Formula; Functional; Mo-O distance in the transition state (breaking bond) [Å]; Magnitude of the transition state's imaginary frequency (rigid slab) [cm-1]; Net Bader charge on the adsorbate in the transition state [e]; Zero-point correction to the forward barrier [eV]
*MoO(OH)Br2 → *MoOBr2 + *OH on the Si-terminated (110) facet of Mo5Si3; rev-vdW-DF2; 3.34; 208; -1.92; -0.05